Calculations on the bcc Mo Σ7(321)[-111] symmetric tilt GB with Ru solute (solute coverage 1.08 atoms/nm²) with RPBE (remark: the same calculation in r2SCAN missed its lab check) yield an energy change on moving the solute from its most stable bulk Mo site to the most stable segregation site (negative if bound) of -0.90 eV.